crystal	symmetry	method	ΔE_f [eV per atom]
BaNi2Al9	P6/mmm	r²SCAN	-0.40
Cs2NaHoI6	I4/m	r2SCAN+rVV10	-1.69
CoAuAl2	P4/mmm	r²SCAN	-0.41
LiHg2(NO3)2	C2/m	r²SCAN	-0.57
BaRhSn2	Cmcm	r²SCAN	-0.70
Y2HfGe2	P4/mbm	r²SCAN	-0.81
Sn4As2P	I-42m	r2SCAN+rVV10	0.01
ScTi2In	Cmcm	r²SCAN	-0.24
V2Zn2Ga	Cmcm	r²SCAN	-0.14
Sc2ZrZn	Imm2	r²SCAN	-0.15
HfCo3Si2	P6/mmm	r²SCAN	-0.56
Pb2CmSbO6	C2/c	r²SCAN	-1.97
KCeCuCl6	C2/c	r2SCAN+rVV10	-1.95
Rh4PtB2	Ima2	r²SCAN	-0.20
C6H6N4Ni	Pbcn	r2SCAN+rVV10	-0.03
Rb3NpV2Se6	C2/m	r2SCAN+rVV10	-1.37
Sc4PdCu2Zn	R-3m	r²SCAN	-0.46
ZrFe	Pm-3m	r²SCAN	-0.03
ScInGeBr6	P312	r2SCAN+rVV10	-1.19
C24H32CdN4O14S2	P-1	r2SCAN+rVV10	-0.48
Cu6Zn6Sn	Immm	r²SCAN	-0.03
Na7O2(PO4)	Ibam	r²SCAN	-1.89
Cu(BF4)2	C2/m	r2SCAN+U+rVV10	-2.67
Pb4HgCl8	C2/m	r2SCAN+rVV10	-1.25